First-principles data

According to r2SCAN+rVV10//rev-vdW-DF2, SiH₂OH* → SiHOH* + H* on the Si-terminated tetragonal WSi₂(112) surface (remark: not checked against measurements) has a ΔEr (each adsorbed species calculated separately) of -0.32 eV.

According to r2SCAN+rVV10//rev-vdW-DF2, TaI3 adsorbed on N-terminated ε-TaN(10-11) (remark: the same calculation in rev-vdW-DF2 missed its lab check on binding energies; some starts fell apart, so it may be short-lived) has an adsorption Gibbs free energy ΔG_ads(T, p) at T = 200 °C and p = 10 Pa, harmonic approximation of -5.34 eV, an adsorption Gibbs free energy ΔG_ads(T, p) at T = 300 °C and p = 10 Pa, harmonic approximation of -5.03 eV and an adsorption Gibbs free energy ΔG_ads(T, p) at T = 400 °C and p = 10 Pa, harmonic approximation of -4.72 eV.

According to HSE06 (partly with r2SCAN force constants) + T-matrix and Boltzmann transport, B on Al's site in AlSb (F-43m) (neutral, 1e20 defects/cm³) (remark: the same calculation in r2SCAN missed its lab check) has an average phonon-defect relaxation rate 1/τ at 0.5 THz, force-constant change only of 0.020 ns⁻¹, an average phonon-defect relaxation rate 1/τ at 1 THz, force-constant change only of 0.43 ns⁻¹, an average phonon-defect relaxation rate 1/τ at 1.5 THz, force-constant change only of 4.7 ns⁻¹, an average phonon-defect relaxation rate 1/τ at 2 THz, force-constant change only of 27 ns⁻¹ and an average phonon-defect relaxation rate 1/τ at 3 THz, force-constant change only of 77 ns⁻¹.

At the CCSD(T)//ωB97X-D3(BJ) level, gaseous SeH(OtBu) (name: (tert-butoxo)hydridoselenium) (remark: not checked against measurements; the ion is at best metastable) shows an ionization energy (adiabatic) of 8.32 eV.